ZrTi3N [Pm-3m], neutral N vacancy by r2SCAN → change of the net moment by a vacancy 0.00 μB
Bi3SbTe6 [R-3m], neutral missing Te atom by r2SCAN+rVV10 → change of the net moment by a vacancy 0.00 μB
barium cadmium vanadium oxide BaCd2V2O8 [P-3], neutral missing O atom by r2SCAN+U → change of the net moment by a vacancy 0.00 μB
Tl4Nb4O13 [F-43m], neutral O vacancy by r2SCAN → change of the net moment by a vacancy -3.2 μB
TbIrIn intermetallic [P-62m], neutral missing In atom by r2SCAN (remark: 4f moments left out) → change of the net moment by a vacancy 0.00 μB
gallium hafnium nitride Ga2Hf5N3 [R-3m], neutral missing N atom by r2SCAN → change of the net moment by a vacancy 0.00 μB
strontium gallium oxide Sr3Ga4O9 [P-1], neutral missing O atom by r2SCAN → change of the net moment by a vacancy 0.00 μB
zircon scandium vanadate, neutral missing Sc atom by r2SCAN → change of the net moment by a vacancy 1 μB
Ba3LaO4 [C2/m], neutral O vacancy by r2SCAN → change of the net moment by a vacancy 0.00 μB
mercury platinum sulfide HgPt2S3 [R-3m], neutral missing S atom by r2SCAN+rVV10 → change of the net moment by a vacancy 0.00 μB
NaMgSb [P4/nmm], neutral Mg vacancy by r2SCAN+rVV10 → change of the net moment by a vacancy 0.75 μB
Ba2NiOsO6 [Fm-3m], neutral O vacancy by r2SCAN → change of the net moment by a vacancy 2 μB
ordered Cd0.875Zn0.125Te [F-43m], neutral missing Cd atom by r2SCAN+rVV10 → change of the net moment by a vacancy 0.00 μB
Ti2Sn3O10 [Cmm2], neutral Ti vacancy by r2SCAN → change of the net moment by a vacancy 0.00 μB
Sn2Ge4Te7 [R-3m], neutral missing Te atom by r2SCAN+rVV10 → change of the net moment by a vacancy 0.00 μB
perovskite MnVO3 [Pnma], neutral missing vanadium atom by r2SCAN+U → change of the net moment by a vacancy 1 μB